DFT results

ZrF(OH)⁺ formation from gas-phase ZrF2(OH) (e⁻ + ZrF2(OH) → ZrF(OH)⁺ + F + 2e⁻) was studied in ωB97M-V//ωB97X-D3(BJ) (remark: not checked against measurements), where its 0 K thermochemical limit for the reaction equals 13.55 eV.
the electron-induced heterolytic cleavage RhF(CO)3 → Rh(CO)3⁺ + F⁻ in the gas phase was studied in CCSD(T)//ωB97X-D3(BJ) (remark: not checked against measurements), where its 0 K thermochemical limit for the reaction equals 8.43 eV.
Within CCSD(T)//ωB97X-D3(BJ), the CI + Cl⁺ + 2e⁻ channel in the electron ionization of gas-phase CClI is found to have a 0 K thermochemical limit for the reaction of 16.23 eV.
the gas-phase dissociative ionization e⁻ + InMe3(NH3) → InMe3 + NH3⁺ + 2 e⁻ was studied in PBE0-D3(BJ)//ωB97X-D3(BJ) (remark: not checked against measurements), where its 0 K thermochemical limit for the reaction equals 10.63 eV.
the gas-phase dissociative ionization e⁻ + GaH3(OMe2) → GaH3⁺ (as loosely held pieces) + Me2O + 2 e⁻ was studied in B2GP-PLYP-D3(BJ)//ωB97X-D3(BJ) (remark: not checked against measurements), where its 0 K thermochemical limit for the reaction equals 10.81 eV.
Within r2SCAN-D4//ωB97X-D3(BJ), GaH⁺ formation from gas-phase GaH2 (e⁻ + GaH2 → GaH⁺ + H + 2e⁻) (remark: not checked against measurements) is found to have a 0 K thermochemical limit for the reaction of 10.19 eV.
Within PBE0-D3(BJ)//ωB97X-D3(BJ), the gas-phase dissociative ionization e⁻ + CrO2Cl(NH2) → CrO2(NH2) + Cl⁺ + 2 e⁻ (remark: not checked against measurements; the double hybrid and the other functionals disagree) is found to have a 0 K thermochemical limit for the reaction of 16.00 eV.
the gas-phase dissociative ionization e⁻ + GeMe(OH)2 → GeMe(OH) + OH⁺ + 2 e⁻ was studied in r2SCAN-D4//ωB97X-D3(BJ) (remark: not checked against measurements), where its 0 K thermochemical limit for the reaction equals 15.84 eV.
Within PBE0-D3(BJ)//ωB97X-D3(BJ), the gas-phase dissociative electron attachment e⁻ + AlCl2(NEtMe) → AlCl(NEtMe)⁻ + Cl (remark: not checked against measurements) is found to have a 0 K thermochemical limit for the reaction of 3.31 eV.
Within ωB97M-V//ωB97X-D3(BJ), the W(O)H2 + O⁻ channel of DEA to gaseous WO2H2 (remark: not checked against measurements) is found to have a 0 K thermochemical limit for the reaction of 5.84 eV.
the gas-phase dissociative ionization e⁻ + AlH2(NHtBu) → AlH2⁺ + NHtBu + 2 e⁻ was studied in CCSD(T)//ωB97X-D3(BJ) (remark: not checked against measurements), where its 0 K thermochemical limit for the reaction equals 11.51 eV.
the gas-phase dissociative ionization e⁻ + AlMe2(NEt2) → AlMe2 + NEt2⁺ (rearranged) + 2 e⁻ was studied in r2SCAN-D4//ωB97X-D3(BJ) (remark: not checked against measurements), where its 0 K thermochemical limit for the reaction equals 8.98 eV.
the gas-phase DEA channel GaCl3(thf) + e⁻ → GaCl2(thf)⁻ (weakly bound fragment complex) + Cl (thf: tetrahydrofuran) was studied in B2GP-PLYP-D3(BJ)//ωB97X-D3(BJ) (remark: not checked against measurements), where its 0 K thermochemical limit for the reaction equals 2.02 eV.
Within r2SCAN-D4//ωB97X-D3(BJ), the gas-phase DEA channel SeCl(NCO) + e⁻ → SeCl + NCO⁻ (remark: not checked against measurements) is found to have a 0 K thermochemical limit for the reaction of -0.95 eV.
Within PBE0-D3(BJ)//ωB97X-D3(BJ), the dipolar dissociation (DD) channel e + MoH2Cl3 → Cl⁻ + [MoH2Cl2]⁺ + e (gas phase, rearranged cation) (remark: not checked against measurements; a ground state's spin is unsure) is found to have a 0 K thermochemical limit for the reaction of 8.45 eV.
Within CCSD(T)//ωB97X-D3(BJ), the gas-phase dissociative ionization e⁻ + Se(NMe2)(OH) → Se(NMe2) + OH⁺ + 2 e⁻ (remark: not checked against measurements) is found to have a 0 K thermochemical limit for the reaction of 15.57 eV.